DFT results

Q: What does DFT-LDA give for the (10-11) surface of ThSi2 (P6/mmm) (10.7 Å film) (remark: doubtful: it includes the strain energy of another functional's geometry)?
A: The specific surface energy is 1.2 J/m2.